DFT results

According to PBEsol, Cr2 N6 Ti3 V1 [No. 12] (remark: doubtful) has a bulk elastic modulus of 294 GPa.
At the PBEsol level, YAu5 [P4/mmm] shows a bulk elastic modulus of 134 GPa.
According to PBE0+SOC, Ir1 Nb1 Pb1 [No. 216] has a bulk elastic modulus of 183 GPa.
At the optB88-vdW level, Br2 Cs2 O1 Rb2 [No. 139] shows a bulk elastic modulus of 20 GPa.
At the PBEsol level, Mg1 O8 Sc4 Zn1 [No. 160] shows a bulk elastic modulus of 161 GPa.
At the SevenNet-l3i5 (machine-learned potential) level, Al4 Mg1 Y1 [No. 71] shows a bulk elastic modulus of 64 GPa.
At the PBEsol level, Ag2 Li1 O6 Sc3 [No. 12] shows a bulk elastic modulus of 126 GPa.
According to r2SCAN, hexagonal La$_{2}$O$_{3}$ has a bulk elastic modulus of 122 GPa. In the lab, it shows a bulk modulus of 113 GPa (A-type hexagonal).
According to PET-OMat-S (machine-learned potential), Mg2HgO3 [Cmcm] has a bulk elastic modulus of 124 GPa.
According to LDA+U, SrAg2O2 [I41/amd] has a bulk elastic modulus of 87 GPa.
According to PBEsol, Al5 Cu1 Y1 [No. 123] has a bulk elastic modulus of 85 GPa.
At the MACE-MPA-0 (machine-learned potential) level, Al1 Ca1 Sr2 [No. 99] shows a bulk elastic modulus of 21 GPa.
At the PET-OMat-S+D3(BJ) (machine-learned potential) level, Ca2HgO3 [R-3m] shows a bulk elastic modulus of 87 GPa.
At the AM05 level, Ba1 Lu2 O3 [No. 164] shows a bulk elastic modulus of 100 GPa.
According to PBEsol, Al1 Cu2 Ga1 S1 Se3 [No. 1] has a bulk elastic modulus of 76 GPa.
At the PET-OMat-S (machine-learned potential) level, Au1 In4 Sb5 [No. 160] shows a bulk elastic modulus of 40 GPa.
At the MACE-MPA-0 (machine-learned potential) level, Al2 F4 V1 [No. 139] shows a bulk elastic modulus of 54 GPa.
At the PBEsol level, Al4 Ta1 Y1 [No. 216] shows a bulk elastic modulus of 116 GPa.
According to PBEsol, Ag2 Hg1 La1 Si1 [No. 107] has a bulk elastic modulus of 91 GPa.
At the HSE06 level, Ge1 Ru1 V1 [No. 187] shows a bulk elastic modulus of 234 GPa.
According to HSE06, As1 Ca2 Cu2 P1 [No. 187] has a bulk elastic modulus of 71 GPa.
At the HSE06+D3(BJ) level, In6 S5 Te1 [No. 8] shows a bulk elastic modulus of 32 GPa.
According to PET-OMAD-S (machine-learned potential), InAlPAs [P3m1] has a bulk elastic modulus of 65 GPa.
At the PBEsol level, C1 F2 La2 [No. 164] shows a bulk elastic modulus of 101 GPa.
According to PET-MAD-S 1.6 (machine-learned potential), Ca1 O6 Ta2 [No. 12] has a bulk elastic modulus of 103 GPa.
At the PBEsol level, B2 Ca1 Ge1 O6 [No. 148] shows a bulk elastic modulus of 137 GPa.
At the PET-OMAD-S (machine-learned potential) level, Al3 As2 In1 N2 [No. 156] shows a bulk elastic modulus of 94 GPa.
According to SevenNet-0 (machine-learned potential), Co1 Cu1 In3 [No. 156] has a bulk elastic modulus of 93 GPa.
At the PBEsol level, NiCu2Si [I-4m2] shows a bulk elastic modulus of 194 GPa.
At the PBEsol level, Au1 Ta2 Zn1 [No. 35] shows a bulk elastic modulus of 177 GPa.
At the SevenNet-0 (machine-learned potential) level, Ag3 As1 Se4 [No. 215] shows a bulk elastic modulus of 43 GPa.
At the HSE06 level, VZn2Ga [P4/mmm] shows a bulk elastic modulus of 128 GPa.